First-principles data

GeTaWS7 (P2/m) / r²SCAN+rVV10 / ΔH_f: -0.74 eV/atom
YMgAuO3 (P21/m, #11) / r²SCAN / ΔH_f: -2.53 eV/atom
In2GeSe2 (P-3m1, #164) / r²SCAN+rVV10 / ΔH_f: -0.52 eV/atom
Cu2VS2 (P1) / r²SCAN+rVV10 / ΔH_f: -0.63 eV/atom